Relaxed structures from a DFT study of one added water molecule (whole or as two hydroxyls) in amorphous Ga-Zn oxide (Ga:Zn = 1:2)

They can include metastable forms and reference structures, such as a clean host or a free molecule. Learned potentials proposed many of the starting structures, and made any amorphous part.

A periodic cell (Ga24O84Zn48), relaxed in r2SCAN:
156
Lattice="12.6149 0 0 0 12.6149 0 0 0 12.6149" pbc="T T T"
Zn 6.304 1.271 0.129
Zn 4.071 5.809 0.247
Ga 1.201 7.09 0.212
O 4.687 0.077 0.534
O 11.024 0.415 0.768
O 1.079 3.096 0.774
O 8.161 0.698 0.919
Zn 6.635 4.087 0.926
Zn 12.028 2.063 0.96
O 4.266 9.343 1.045
O 8.614 4.443 1.077
Zn 10.49 6.785 1.077
O 12.3 7.496 1.131
O 1.51 12.516 1.054
O 9.125 8.136 1.208
O 5.552 5.539 1.355
O 2.516 6.62 1.397
Ga 7.978 11.487 1.412
Ga 3.191 0.452 1.523
Zn 4.947 10.916 1.733
O 6.357 2.429 2.176
Zn 3.298 8.342 2.274
Zn 10.904 11.959 2.273
O 9.405 10.819 2.383
O 3.234 2.033 2.483
Ga 1.548 2.905 2.542
Zn 1.434 11.151 2.494
O 6.578 11.294 2.561
Ga 0.092 8.232 2.739
O 1.568 9.27 2.705
O 12.485 2.207 2.843
Zn 8.811 5.124 2.846
Ga 9.456 8.989 2.781
O 3.345 11.698 2.796
Zn 8.04 2.022 3.044
O 10.336 6.271 3.097
Zn 5.26 5.688 3.199
Ga 4.921 2.326 3.317
Zn 2.21 6.053 3.28
O 11.219 9.045 3.399
O 12.413 11.876 3.474
O 1.71 4.304 3.714
O 3.846 7.031 3.661
O 7.184 5.798 3.834
O 8.604 0.591 4.135
O 8.953 3.52 4.099
O 4.722 3.984 4.094
O 0.485 6.928 4.059
Zn 6.967 12.182 4.205
Zn 12.397 1.019 4.316
O 5.26 0.778 4.401
O 8.526 8.633 4.373
Ga 11.412 6.162 4.551
Zn 11.804 10.427 4.567
Zn 3.776 11.939 4.618
Ga 7.311 7.337 4.82
O 11.654 4.379 5.1
O 1.085 2.073 5.32
Ga 0.838 3.888 5.282
Zn 3.809 8.088 5.261
Ga 10.261 3.168 5.389
O 3.839 10.059 5.354
Zn 7.744 4.509 5.473
O 5.809 8.038 5.622
O 11.03 1.501 5.727
Zn 9.507 0.163 5.769
O 7.249 11.09 5.807
Ga 4.814 3.896 5.928
Zn 0.657 7.918 5.857
Zn 8.777 9.867 5.925
O 10.452 10.979 5.938
O 0.491 9.864 5.977
Zn 5.664 9.986 6.017
O 6.508 3.136 6.133
O 2.716 12.417 6.143
O 11.299 7.138 6.151
Zn 5.326 1.224 6.277
O 3.82 2.475 6.45
O 7.698 6.307 6.405
O 2.402 7.422 6.455
Ga 2.294 1.499 6.594
Zn 2.328 10.576 6.633
O 4.505 5.488 6.728
O 1.405 4.674 6.812
O 9.265 3.716 6.876
Zn 9.297 7.083 7.133
Zn 5.888 6.768 7.248
Ga 11.828 10.58 7.197
Ga 2.765 5.84 7.288
Zn 7.843 2.396 7.384
O 8.559 0.529 7.486
Zn 12.11 1.354 7.467
O 8.731 8.878 7.653
Zn 7.107 11.676 7.811
O 5.685 0.376 7.864
O 5.777 10.167 7.945
O 0.106 12.056 7.853
O 1.3 1.947 8.078
Zn 11.725 7.231 8.099
O 11.415 9.235 8.347
O 2.673 9.755 8.335
Zn 10.075 4.248 8.629
Zn 1.099 3.945 8.712
O 10.065 6.287 8.681
O 10.757 1.915 8.767
O 5.344 7.772 8.797
Ga 4.398 9.423 8.853
Zn 7.105 8.905 8.958
Ga 9.529 0.598 9.076
O 2.663 5.362 9.077
Ga 9.698 9.784 9.142
O 10.426 11.553 9.054
O 7.157 2.427 9.16
Ga 5.64 1.383 9.384
O 11.862 4.263 9.404
O 7.987 10.651 9.385
O 4.124 2.351 9.565
O 0.228 7.187 9.624
Ga 12.131 11.938 9.637
Zn 2.386 1.537 9.77
O 5.909 5.029 9.872
Zn 2.172 10.594 9.989
Zn 4.14 4.244 10.052
Zn 2.19 6.821 10.304
Zn 11.864 2.519 10.392
Ga 7.124 3.781 10.385
O 8.849 4.458 10.414
Zn 9.265 6.785 10.387
O 1.273 2.964 10.519
Zn 5.83 6.837 10.536
Zn 12.228 8.851 10.455
Zn 12.001 5.715 10.649
O 7.579 7.758 10.649
O 4.133 10.113 10.592
O 0.344 10.639 10.643
O 10.143 8.801 10.693
O 2.543 12.448 10.671
O 5.986 0.253 10.829
O 8.929 0.557 10.801
O 12.248 0.665 10.829
Zn 7.562 11.715 10.93
O 4.067 7.016 11.309
Zn 4.341 11.972 11.293
O 1.698 8.358 11.595
O 1.017 5.595 11.747
O 3.602 4.173 11.944
O 10.48 5.931 11.921
Zn 0.953 12.444 11.906
O 6.783 2.978 11.991
Ga 1.83 3.92 11.96
Zn 3.669 8.797 11.966
Ga 9.559 4.306 12.138
Zn 8.578 8.885 12.075
O 10.582 2.74 12.167
Ga 9.624 1.075 12.392
O 7.76 10.589 12.459

A periodic cell (Ga24H2O85Zn48), relaxed in r2SCAN:
159
Lattice="12.6149 0 0 0 12.6149 0 0 0 12.6149" pbc="T T T"
Zn 6.263 1.207 0.209
Zn 4.052 5.824 0.238
Ga 1.229 7.114 0.204
O 4.621 0.086 0.524
H 12.548 9.82 0.487
O 8.159 0.758 0.844
O 0.022 10.728 0.806
O 10.981 0.599 0.893
O 1.077 3.354 0.923
O 1.408 0.392 0.973
Zn 12.471 1.747 1.112
Zn 6.64 4.083 1.065
O 8.576 4.206 1.12
Zn 10.553 6.837 1.058
O 12.333 7.636 1.089
O 4.263 9.336 1.055
O 9.124 8.125 1.167
O 5.52 5.529 1.354
O 2.5 6.581 1.416
Ga 8.015 11.52 1.382
Ga 3.123 0.559 1.476
Zn 4.896 10.96 1.694
Zn 11.149 11.604 1.872
O 6.344 2.358 2.094
Zn 3.303 8.328 2.289
O 9.444 10.82 2.316
Zn 1.356 11.09 2.366
O 3.313 2.114 2.466
O 6.559 11.356 2.473
Ga 1.676 3.031 2.621
Ga 9.436 8.996 2.742
O 3.213 11.734 2.684
Zn 8.813 5.105 2.815
Ga 0.11 8.25 2.767
Zn 8.129 1.964 2.862
O 1.631 9.21 2.869
O 0.083 2.237 3.002
O 10.349 6.221 3.02
Zn 5.244 5.701 3.207
Ga 4.972 2.298 3.324
Zn 2.177 6.061 3.335
O 11.191 9.007 3.404
O 12.427 11.857 3.425
O 3.843 7.008 3.67
O 7.186 5.805 3.783
O 1.853 4.293 3.935
O 8.892 3.498 4.033
O 0.44 6.877 4.033
O 8.459 0.629 4.143
O 4.848 3.961 4.094
Zn 6.888 12.17 4.172
Zn 12.387 0.936 4.317
O 8.482 8.63 4.321
O 5.192 0.74 4.39
Ga 11.376 6.113 4.514
Zn 11.737 10.473 4.516
Zn 3.653 11.917 4.527
Ga 7.277 7.33 4.796
O 11.599 4.329 5.064
Zn 3.755 8.097 5.25
Ga 10.2 3.094 5.286
Ga 0.762 3.815 5.344
O 3.797 10.064 5.309
Zn 7.685 4.466 5.413
O 10.922 1.433 5.62
O 0.854 1.999 5.649
O 5.774 8.037 5.599
Zn 9.415 0.135 5.717
Zn 0.577 7.929 5.817
O 7.213 11.089 5.779
Ga 4.786 3.888 5.93
Zn 8.728 9.844 5.884
O 0.428 9.862 5.947
O 10.384 10.962 5.903
Zn 5.62 9.991 5.984
O 11.241 7.074 6.119
O 2.736 12.414 6.142
O 6.473 3.143 6.205
Zn 5.256 1.189 6.265
O 3.761 2.471 6.396
O 7.638 6.268 6.368
O 2.322 7.401 6.403
Zn 2.257 10.576 6.599
Ga 2.29 1.454 6.716
O 4.416 5.478 6.702
O 9.253 3.667 6.811
O 1.297 4.642 6.872
Zn 9.226 7.041 7.131
Ga 2.667 5.824 7.246
Zn 5.824 6.741 7.212
Ga 11.757 10.577 7.165
Zn 12.16 1.359 7.331
Zn 7.803 2.399 7.436
O 8.534 0.548 7.491
O 8.664 8.844 7.612
Zn 7.088 11.7 7.779
O 0.105 12.049 7.757
O 5.696 0.439 7.883
O 5.745 10.209 7.908
Zn 11.674 7.16 8.059
O 1.366 1.871 8.242
Zn 10.296 4.199 8.349
O 11.341 9.172 8.261
O 2.648 9.751 8.298
O 10.835 1.878 8.692
O 10.01 6.188 8.651
O 5.299 7.794 8.735
Zn 1.11 3.859 8.759
Ga 4.373 9.444 8.803
Zn 7.058 8.925 8.919
O 10.449 11.517 8.948
Ga 9.581 0.581 9.029
O 2.595 5.383 9.055
Ga 9.648 9.77 9.08
O 7.146 2.473 9.257
O 7.969 10.665 9.341
Ga 5.624 1.398 9.428
O 11.873 4.236 9.402
Ga 12.161 11.968 9.548
O 4.074 2.31 9.648
O 0.174 7.161 9.597
O 5.744 5.083 9.698
Zn 3.999 4.252 9.913
Zn 2.327 1.443 9.967
Zn 2.158 10.518 9.996
Ga 6.955 3.92 10.332
Zn 9.143 6.697 10.35
Zn 2.146 6.857 10.279
Zn 12.094 8.832 10.305
Zn 11.852 2.462 10.423
Zn 5.77 6.872 10.471
O 0.289 10.557 10.474
O 1.251 2.95 10.629
O 7.509 7.782 10.605
O 10.07 8.762 10.624
O 4.161 10.09 10.562
O 8.525 4.72 10.694
Zn 11.997 5.684 10.662
O 8.993 0.526 10.765
O 2.478 12.322 10.791
O 5.993 0.268 10.875
O 12.235 0.579 10.853
Zn 7.595 11.735 10.901
O 4.044 7.003 11.304
Zn 4.329 11.949 11.281
O 1.733 8.387 11.589
O 1.067 5.632 11.712
O 10.486 2.783 11.925
O 6.134 3.116 11.939
H 5.155 3.36 11.928
O 3.653 4.141 11.907
Ga 1.845 3.948 12.021
O 10.515 5.907 11.958
Zn 3.7 8.799 11.96
Zn 8.55 8.879 12.034
Zn 0.774 12.075 12.008
Ga 9.548 4.326 12.178
Ga 9.703 1.135 12.343
O 7.794 10.612 12.43

A periodic cell (Ga24H2O85Zn48), relaxed in HSE06:
159
Lattice="12.6149 0 0 0 12.6149 0 0 0 12.6149" pbc="T T T"
Zn 6.257 1.205 0.208
Zn 4.05 5.819 0.238
Ga 1.23 7.106 0.208
O 4.615 0.082 0.525
H 12.56 9.825 0.483
O 8.15 0.744 0.823
O 0.024 10.731 0.796
O 10.972 0.603 0.888
O 1.087 3.346 0.919
O 1.415 0.391 0.966
Zn 12.475 1.737 1.118
Zn 6.642 4.077 1.067
O 8.577 4.217 1.13
Zn 10.556 6.836 1.062
O 12.337 7.628 1.09
O 4.269 9.329 1.057
O 9.124 8.12 1.174
O 5.519 5.52 1.353
O 2.497 6.577 1.417
Ga 8.008 11.516 1.375
Ga 3.122 0.555 1.48
Zn 4.894 10.956 1.693
Zn 11.146 11.603 1.859
O 6.347 2.357 2.107
Zn 3.294 8.326 2.283
O 9.439 10.814 2.296
Zn 1.347 11.091 2.364
O 3.314 2.106 2.469
O 6.561 11.349 2.47
Ga 1.68 3.029 2.613
Ga 9.432 9 2.74
O 3.206 11.735 2.682
Zn 8.817 5.111 2.827
Ga 0.101 8.25 2.761
Zn 8.127 1.979 2.888
O 1.618 9.207 2.858
O 0.091 2.239 2.997
O 10.36 6.213 3.03
Zn 5.246 5.702 3.202
Ga 4.97 2.295 3.325
Zn 2.172 6.063 3.334
O 11.189 9.013 3.394
O 12.415 11.856 3.421
O 3.839 7.01 3.667
O 7.184 5.811 3.79
O 1.844 4.291 3.922
O 0.436 6.885 4.029
O 8.461 0.626 4.143
O 8.899 3.507 4.051
O 4.847 3.954 4.094
Zn 6.895 12.165 4.166
Zn 12.377 0.944 4.306
O 8.482 8.627 4.319
O 5.194 0.742 4.392
Ga 11.386 6.112 4.52
Zn 11.739 10.47 4.517
Zn 3.659 11.917 4.525
Ga 7.28 7.332 4.797
O 11.606 4.331 5.068
Zn 3.756 8.096 5.247
Ga 10.206 3.104 5.298
Ga 0.767 3.812 5.335
O 3.806 10.066 5.307
Zn 7.689 4.47 5.425
O 10.923 1.444 5.617
O 0.855 1.999 5.642
O 5.776 8.029 5.598
Zn 9.421 0.143 5.719
Zn 0.582 7.929 5.812
O 7.212 11.083 5.776
Ga 4.784 3.888 5.925
Zn 8.732 9.847 5.882
O 0.426 9.863 5.949
O 10.389 10.963 5.905
Zn 5.624 9.977 5.997
O 11.259 7.062 6.128
O 2.741 12.423 6.139
O 6.469 3.151 6.21
Zn 5.243 1.201 6.268
O 3.755 2.478 6.39
O 7.644 6.276 6.365
O 2.324 7.393 6.405
Zn 2.267 10.581 6.593
Ga 2.287 1.46 6.703
O 4.413 5.47 6.706
O 9.257 3.666 6.818
O 1.308 4.634 6.859
Zn 9.225 7.048 7.136
Ga 2.666 5.818 7.243
Zn 5.818 6.738 7.205
Ga 11.758 10.574 7.165
Zn 12.164 1.349 7.332
Zn 7.797 2.401 7.445
O 8.542 0.555 7.493
O 8.669 8.85 7.616
Zn 7.088 11.704 7.77
O 0.098 12.042 7.762
O 5.714 0.457 7.88
O 5.744 10.215 7.915
Zn 11.66 7.167 8.083
O 1.371 1.872 8.229
O 11.338 9.177 8.261
O 2.668 9.756 8.289
Zn 10.291 4.213 8.356
O 10.841 1.864 8.691
O 9.997 6.192 8.658
O 5.316 7.805 8.73
Zn 1.106 3.859 8.753
Ga 4.381 9.446 8.809
Zn 7.065 8.936 8.927
O 10.453 11.514 8.947
Ga 9.588 0.573 9.025
O 2.589 5.383 9.049
Ga 9.648 9.774 9.082
O 7.142 2.481 9.266
O 7.976 10.675 9.335
Ga 5.63 1.399 9.429
O 11.872 4.235 9.398
Ga 12.158 11.962 9.55
O 4.082 2.31 9.641
O 0.163 7.165 9.618
O 5.744 5.079 9.708
Zn 3.997 4.253 9.915
Zn 2.333 1.453 9.954
Zn 2.167 10.536 9.973
Ga 6.947 3.918 10.345
Zn 2.139 6.85 10.29
Zn 12.083 8.84 10.313
Zn 11.847 2.455 10.419
Zn 9.132 6.689 10.362
Zn 5.769 6.872 10.462
O 0.301 10.556 10.461
O 1.248 2.949 10.627
O 7.51 7.785 10.61
O 10.066 8.777 10.625
O 4.158 10.088 10.562
O 8.507 4.719 10.719
Zn 11.999 5.675 10.671
O 9.003 0.522 10.758
O 12.235 0.572 10.848
O 2.483 12.329 10.778
O 5.989 0.268 10.87
Zn 7.602 11.739 10.901
O 4.049 7 11.306
Zn 4.328 11.948 11.279
O 1.739 8.376 11.606
O 1.066 5.625 11.722
O 10.467 2.781 11.919
O 6.12 3.115 11.944
H 5.147 3.364 11.934
O 3.646 4.135 11.907
Ga 1.842 3.942 12.016
O 10.509 5.898 11.962
Zn 3.701 8.794 11.961
Zn 8.541 8.879 12.043
Zn 0.783 12.078 11.997
Ga 9.542 4.324 12.188
Ga 9.697 1.132 12.339
O 7.783 10.611 12.428

A periodic cell (Ga24O84Zn48), relaxed in HSE06:
156
Lattice="12.6149 0 0 0 12.6149 0 0 0 12.6149" pbc="T T T"
Zn 6.312 1.255 0.089
Zn 4.069 5.797 0.244
Ga 1.202 7.084 0.214
O 4.678 0.076 0.528
O 11.006 0.426 0.772
O 1.071 3.096 0.769
O 8.136 0.659 0.859
Zn 6.646 4.072 0.948
Zn 12.004 2.078 0.968
O 4.268 9.338 1.047
O 1.52 12.513 1.039
O 8.621 4.457 1.087
Zn 10.494 6.786 1.078
O 12.302 7.498 1.127
O 9.125 8.131 1.217
O 5.546 5.522 1.355
O 2.511 6.617 1.397
Ga 7.961 11.475 1.396
Ga 3.19 0.454 1.519
Zn 4.939 10.919 1.729
O 6.374 2.445 2.223
Zn 3.285 8.342 2.266
Zn 10.895 11.944 2.254
O 9.391 10.815 2.365
O 3.234 2.035 2.473
Ga 1.548 2.912 2.529
Zn 1.429 11.157 2.483
O 6.576 11.28 2.556
Ga 0.081 8.237 2.73
O 1.552 9.274 2.689
O 12.489 2.222 2.841
Ga 9.451 8.994 2.78
O 3.337 11.707 2.791
Zn 8.812 5.142 2.857
Zn 8.018 2.076 3.148
O 10.352 6.268 3.105
Zn 5.26 5.689 3.195
Ga 4.913 2.327 3.321
Zn 2.204 6.058 3.276
O 11.216 9.06 3.385
O 12.399 11.88 3.465
O 1.708 4.305 3.702
O 3.841 7.036 3.656
O 7.181 5.811 3.84
O 0.481 6.941 4.049
O 8.969 3.554 4.14
O 4.714 3.982 4.099
O 8.591 0.6 4.153
Zn 6.972 12.168 4.195
Zn 12.394 1.03 4.303
O 5.256 0.779 4.4
O 8.527 8.631 4.372
Ga 11.425 6.163 4.555
Zn 11.807 10.432 4.567
Zn 3.777 11.939 4.611
Ga 7.312 7.342 4.823
O 11.667 4.385 5.108
O 1.093 2.072 5.309
Ga 0.848 3.883 5.271
Zn 3.811 8.088 5.257
Ga 10.276 3.185 5.421
O 3.848 10.062 5.351
Zn 7.752 4.523 5.499
O 5.81 8.032 5.624
O 11.035 1.513 5.724
Zn 9.515 0.171 5.775
Zn 0.661 7.923 5.848
O 7.249 11.082 5.804
Ga 4.816 3.897 5.927
Zn 8.782 9.869 5.924
O 10.458 10.982 5.941
O 0.488 9.868 5.978
Zn 5.667 9.973 6.032
O 6.51 3.146 6.135
O 2.725 12.425 6.141
O 11.317 7.127 6.157
Zn 5.316 1.234 6.275
O 3.819 2.483 6.447
O 7.705 6.319 6.404
O 2.401 7.41 6.449
Ga 2.298 1.505 6.583
Zn 2.337 10.582 6.627
O 4.503 5.479 6.737
O 1.417 4.662 6.799
O 9.273 3.717 6.899
Zn 9.302 7.09 7.138
Zn 5.881 6.765 7.244
Ga 11.828 10.578 7.199
Ga 2.762 5.832 7.283
Zn 7.84 2.401 7.397
O 8.569 0.538 7.488
Zn 12.12 1.339 7.467
O 8.739 8.881 7.655
Zn 7.111 11.68 7.8
O 5.705 0.392 7.856
O 0.107 12.045 7.861
O 5.778 10.175 7.954
O 1.308 1.945 8.065
Zn 11.715 7.236 8.12
O 11.417 9.235 8.346
O 2.693 9.756 8.324
Zn 1.095 3.942 8.706
Zn 10.066 4.264 8.655
O 10.056 6.295 8.69
O 10.775 1.889 8.767
O 5.362 7.785 8.793
Ga 4.407 9.425 8.857
Zn 7.113 8.916 8.965
O 10.437 11.543 9.043
Ga 9.542 0.584 9.067
O 2.653 5.364 9.069
Ga 9.702 9.783 9.142
O 7.149 2.438 9.168
Ga 5.646 1.383 9.381
O 11.859 4.257 9.407
O 8 10.658 9.375
O 4.131 2.345 9.563
O 0.219 7.188 9.643
Ga 12.13 11.932 9.641
Zn 2.391 1.54 9.761
O 5.905 5.025 9.879
Zn 2.18 10.598 9.968
Zn 4.136 4.238 10.053
Zn 2.185 6.812 10.315
Zn 11.865 2.502 10.386
Ga 7.115 3.783 10.395
O 8.836 4.457 10.431
Zn 9.268 6.792 10.399
O 1.269 2.957 10.516
Zn 5.83 6.835 10.527
Zn 12.221 8.853 10.47
O 4.129 10.107 10.59
O 0.354 10.635 10.634
Zn 12.004 5.705 10.657
O 7.58 7.758 10.653
O 10.141 8.809 10.695
O 2.548 12.444 10.653
O 5.986 0.244 10.816
O 8.943 0.547 10.785
O 12.248 0.649 10.836
Zn 7.576 11.71 10.928
O 4.07 7.012 11.31
Zn 4.341 11.968 11.286
O 1.701 8.349 11.607
O 1.015 5.59 11.756
O 3.584 4.17 11.938
O 10.477 5.923 11.923
Zn 0.968 12.416 11.89
O 6.766 2.983 11.996
Ga 1.819 3.913 11.954
Zn 3.673 8.79 11.967
Ga 9.552 4.305 12.147
Zn 8.56 8.875 12.085
O 10.562 2.737 12.171
Ga 9.616 1.068 12.382
O 7.736 10.571 12.451

A periodic cell (Ga24H2O85Zn48), relaxed in r2SCAN:
159
Lattice="12.6149 0 0 0 12.6149 0 0 0 12.6149" pbc="T T T"
Zn 6.315 1.274 0.167
Ga 1.225 7.106 0.232
Zn 4.066 5.782 0.282
O 4.727 0.059 0.567
H 12.076 9.342 0.716
O 12.156 10.322 0.673
O 11.018 0.493 0.786
O 1.073 3.07 0.786
O 8.165 0.728 0.977
Zn 11.946 2.154 1.039
Zn 6.634 4.081 0.952
O 8.607 4.454 1.099
Zn 10.52 6.786 1.114
O 12.318 7.624 1.132
O 4.33 9.297 1.096
O 1.581 12.574 1.078
O 9.165 8.149 1.238
O 5.549 5.53 1.387
O 2.511 6.606 1.433
Ga 8.04 11.51 1.484
Ga 3.26 0.443 1.591
Zn 5.003 10.889 1.756
Zn 11.144 11.646 1.941
O 6.344 2.431 2.201
Zn 3.334 8.319 2.321
O 9.467 10.832 2.441
Zn 1.455 11.099 2.427
O 3.248 2.035 2.521
Ga 1.553 2.885 2.556
O 6.618 11.286 2.603
Ga 0.138 8.214 2.824
Ga 9.474 9.003 2.82
O 1.627 9.231 2.793
O 3.376 11.647 2.809
O 12.462 2.273 2.892
Zn 8.823 5.121 2.871
Zn 8.041 2.009 3.049
O 10.389 6.227 3.086
Zn 5.283 5.674 3.234
Zn 2.242 6.02 3.318
Ga 4.926 2.331 3.363
O 12.461 11.844 3.419
O 11.242 9.013 3.454
O 1.729 4.277 3.738
O 3.864 7.005 3.705
O 7.203 5.798 3.86
O 8.961 3.519 4.108
O 4.731 3.987 4.138
O 0.505 6.883 4.094
O 8.487 0.654 4.268
Zn 12.373 0.969 4.267
Zn 6.915 12.181 4.263
O 5.212 0.765 4.427
O 8.534 8.617 4.402
Ga 11.424 6.124 4.571
Zn 11.796 10.477 4.562
Zn 3.727 11.892 4.645
Ga 7.306 7.332 4.857
O 11.654 4.351 5.135
O 1.074 2.025 5.309
Ga 0.834 3.843 5.289
Zn 3.795 8.071 5.299
Ga 10.259 3.131 5.395
O 3.807 10.033 5.427
Zn 7.75 4.492 5.499
O 11.036 1.465 5.727
O 5.802 8.03 5.66
Zn 9.499 0.149 5.793
Zn 0.648 7.924 5.878
Zn 8.763 9.868 5.937
O 7.22 11.066 5.851
Ga 4.812 3.891 5.972
O 0.478 9.864 5.997
O 10.445 10.971 5.96
Zn 5.636 9.971 6.074
O 6.502 3.132 6.167
O 11.292 7.115 6.156
O 2.727 12.395 6.197
Zn 5.294 1.206 6.298
O 7.683 6.293 6.439
O 3.801 2.474 6.475
O 2.382 7.41 6.495
Ga 2.281 1.484 6.592
Zn 2.306 10.566 6.718
O 1.4 4.64 6.823
O 4.492 5.481 6.771
O 9.264 3.685 6.886
Zn 9.27 7.095 7.164
Ga 11.817 10.558 7.216
Ga 2.744 5.82 7.31
Zn 5.872 6.764 7.288
Zn 7.836 2.361 7.392
O 8.561 0.503 7.526
Zn 12.098 1.312 7.478
O 8.688 8.883 7.676
Zn 7.093 11.671 7.84
O 5.692 0.389 7.888
O 0.096 12.021 7.906
O 5.731 10.183 8.001
O 1.288 1.932 8.081
Zn 11.73 7.15 8.077
O 11.373 9.194 8.339
O 2.618 9.759 8.437
Zn 10.066 4.239 8.63
Zn 1.084 3.924 8.724
O 10.052 6.275 8.691
O 10.756 1.899 8.783
O 5.315 7.779 8.833
Ga 4.355 9.432 8.907
Zn 7.063 8.917 8.997
Ga 9.527 0.585 9.111
O 2.642 5.346 9.104
O 10.421 11.535 9.113
O 7.178 2.427 9.185
Ga 9.655 9.784 9.151
Ga 5.659 1.388 9.411
O 11.854 4.262 9.418
O 7.96 10.655 9.423
O 4.138 2.356 9.584
O 0.232 7.15 9.608
Zn 2.409 1.535 9.726
Ga 12.135 11.904 9.696
O 5.904 5.024 9.876
Zn 4.135 4.247 10.074
Zn 2.132 10.526 10.162
Zn 2.203 6.821 10.321
Zn 12.131 8.803 10.314
Zn 11.836 2.522 10.405
Ga 7.123 3.786 10.402
O 8.835 4.501 10.439
Zn 9.24 6.779 10.396
O 1.265 2.932 10.544
Zn 5.836 6.825 10.559
Zn 11.996 5.706 10.675
O 7.563 7.765 10.686
O 10.104 8.78 10.689
O 4.121 10.115 10.659
O 0.26 10.547 10.69
O 2.531 12.456 10.687
O 8.924 0.569 10.837
O 12.25 0.667 10.841
O 5.987 0.253 10.853
Zn 7.566 11.719 10.981
O 4.081 6.982 11.341
Zn 4.337 11.986 11.32
O 1.759 8.352 11.609
O 1 5.599 11.789
Zn 1.055 0.222 11.957
O 6.786 2.979 12.01
Ga 1.813 3.917 11.975
O 3.585 4.162 11.962
O 10.492 5.949 11.954
Zn 3.734 8.759 12.019
Zn 8.575 8.889 12.114
O 10.572 2.778 12.171
Ga 9.547 4.337 12.161
H 12.404 10.517 12.344
Ga 9.611 1.108 12.425
O 7.817 10.617 12.517

A periodic cell (Ga24H2O85Zn48), relaxed in HSE06:
159
Lattice="12.6149 0 0 0 12.6149 0 0 0 12.6149" pbc="T T T"
Zn 6.323 1.256 0.126
Ga 1.223 7.101 0.232
Zn 4.063 5.771 0.279
O 4.718 0.059 0.561
O 12.14 10.318 0.646
H 12.079 9.342 0.704
O 10.991 0.511 0.809
O 1.068 3.066 0.782
O 8.135 0.685 0.911
Zn 6.643 4.065 0.974
Zn 11.925 2.168 1.051
O 8.612 4.465 1.109
Zn 10.525 6.791 1.115
O 12.319 7.635 1.123
O 4.331 9.292 1.096
O 1.59 12.577 1.071
O 9.158 8.139 1.248
O 5.54 5.511 1.387
O 2.503 6.606 1.431
Ga 8.023 11.497 1.463
Ga 3.261 0.446 1.59
Zn 4.995 10.89 1.752
Zn 11.137 11.64 1.927
O 6.364 2.447 2.249
Zn 3.321 8.321 2.313
O 9.454 10.825 2.413
Zn 1.452 11.112 2.429
O 3.251 2.037 2.515
Ga 1.556 2.891 2.545
O 6.618 11.269 2.597
Ga 0.128 8.224 2.812
Ga 9.467 9.008 2.816
O 1.613 9.238 2.78
O 3.372 11.657 2.807
O 12.468 2.291 2.893
Zn 8.823 5.141 2.88
O 10.405 6.221 3.09
Zn 8.017 2.067 3.158
Zn 5.282 5.677 3.231
Zn 2.235 6.027 3.313
Ga 4.921 2.333 3.369
O 11.236 9.024 3.444
O 12.448 11.847 3.415
O 1.729 4.279 3.727
O 3.859 7.011 3.7
O 7.2 5.812 3.865
O 4.727 3.986 4.144
O 0.501 6.897 4.079
O 8.975 3.553 4.151
Zn 6.928 12.167 4.249
O 8.489 0.652 4.278
Zn 12.368 0.982 4.255
O 5.216 0.766 4.428
O 8.534 8.617 4.4
Ga 11.438 6.126 4.571
Zn 11.798 10.478 4.564
Zn 3.737 11.892 4.641
Ga 7.306 7.338 4.858
O 11.667 4.358 5.141
O 1.081 2.026 5.301
Ga 0.843 3.839 5.278
Zn 3.795 8.071 5.296
Ga 10.275 3.151 5.428
O 3.819 10.036 5.423
Zn 7.758 4.507 5.527
O 11.041 1.48 5.728
O 5.803 8.024 5.661
Zn 9.51 0.158 5.801
O 7.221 11.059 5.846
Zn 0.652 7.929 5.867
Zn 8.769 9.872 5.936
Ga 4.815 3.892 5.972
O 0.477 9.868 5.999
O 10.453 10.975 5.965
Zn 5.643 9.958 6.088
O 6.505 3.144 6.172
O 11.315 7.105 6.16
O 2.737 12.405 6.193
Zn 5.283 1.215 6.298
O 7.688 6.306 6.437
O 3.801 2.481 6.47
O 2.38 7.398 6.488
Ga 2.284 1.49 6.58
Zn 2.316 10.573 6.708
O 1.409 4.629 6.811
O 4.487 5.473 6.778
O 9.273 3.686 6.91
Zn 9.269 7.101 7.173
Ga 11.819 10.556 7.221
Ga 2.739 5.811 7.305
Zn 5.863 6.761 7.282
Zn 7.832 2.365 7.408
O 8.572 0.511 7.529
Zn 12.109 1.299 7.481
O 8.694 8.887 7.676
Zn 7.097 11.674 7.829
O 5.715 0.407 7.882
O 0.095 12.01 7.918
O 5.732 10.191 8.009
O 1.297 1.93 8.069
Zn 11.72 7.15 8.093
O 11.373 9.192 8.336
O 2.637 9.761 8.424
Zn 1.078 3.92 8.719
Zn 10.058 4.252 8.656
O 10.043 6.279 8.697
O 10.775 1.872 8.787
O 5.332 7.792 8.828
Ga 4.364 9.435 8.91
Zn 7.069 8.927 9.005
Ga 9.541 0.57 9.106
O 2.631 5.345 9.096
O 10.429 11.522 9.108
O 7.174 2.436 9.196
Ga 9.656 9.781 9.15
Ga 5.666 1.388 9.41
O 11.85 4.253 9.424
O 7.971 10.662 9.412
O 4.148 2.349 9.579
O 0.222 7.148 9.623
Zn 2.417 1.54 9.715
Ga 12.132 11.898 9.704
O 5.901 5.018 9.881
Zn 4.132 4.24 10.075
Zn 2.138 10.533 10.138
Zn 2.2 6.81 10.33
Zn 12.12 8.805 10.313
Zn 11.836 2.504 10.405
Ga 7.116 3.787 10.414
Zn 9.243 6.784 10.408
O 1.261 2.921 10.543
O 8.824 4.501 10.456
Zn 5.834 6.821 10.549
Zn 11.999 5.697 10.681
O 7.562 7.762 10.688
O 10.098 8.782 10.686
O 4.119 10.109 10.656
O 0.269 10.541 10.682
O 2.538 12.455 10.671
O 5.988 0.244 10.841
O 8.94 0.558 10.824
O 12.244 0.648 10.858
Zn 7.58 11.715 10.979
O 4.086 6.977 11.342
Zn 4.339 11.98 11.315
O 1.766 8.339 11.616
O 0.994 5.592 11.8
Zn 1.076 0.209 11.944
O 6.766 2.985 12.014
Ga 1.801 3.909 11.971
O 3.566 4.159 11.955
O 10.489 5.942 11.958
Zn 3.736 8.753 12.018
Zn 8.552 8.874 12.124
O 10.553 2.777 12.176
Ga 9.541 4.338 12.17
H 12.402 10.507 12.325
Ga 9.602 1.101 12.419
O 7.785 10.594 12.508
